When subsurface interstitial F under the Al-terminated γ-TiAl(110) surface (indices of the four-atom cell, the most weakly bound atom of an adsorbed layer of 10.2 F atoms/nm² (7 per cell), with the others left on the surface, most stable site 2.15 to 5 Å deep) is calculated with rev-vdW-DF2 (remark: this method missed its lab check on pure metals), the energy relative to F on the surface is 2.52 eV. When an interstitial F atom beneath the Mo(111) surface (least strongly bound atom of the F adlayer (9.7 nm⁻², 5 per cell), lowest-energy site at a depth of 2.15 to 4.3 Å, other adatoms remaining on the surface) is calculated with rev-vdW-DF2 (remark: this method missed its lab check on pure metals; metastable, as a structure with another adatom moved lies lower), the energy relative to F on the surface is 4.93 eV.